Computed values

compound  space group  case  method  total spin-up minus spin-down population of the Al atoms [electrons]  total spin-up minus spin-down population of the C atoms [electrons]  total spin-up minus spin-down population of the N atoms [electrons]
wurtzite AlN  P6₃mc  N-site C, charge 0, spin 1/2, about Cs symmetry  PBEsol on HSE06 geometries  0.14  0.53  0.33